Simulation summary

Calculations on A15 SnV3 (Pm-3n, no. 223) with r²SCAN+SOC yield a density of states within about 0.2 eV of the Fermi level of 1.425 states/eV per atom.